[HSE06] Sr2CaIn2As4 in C2/m: average nearest-neighbor distance around Sr (CN = 5) = 3.138 Å, average nearest-neighbor distance around Ca (CN = 5) = 3.087 Å